Computed values

crystal & case & method & remark & desorption energy of the etch product [eV] \\
\hline
α-AlF3(01-12) at its fivefold site & reaction Al(SCH3)3* → Al vacancy + Al(SCH3)3(g) at a top Al atom (originally bonded to 5 F), 1.92 nm² cell & rev-vdW-DF2//r²SCAN+rVV10 & not checked against measurements; a state may be metastable & 3.32 \\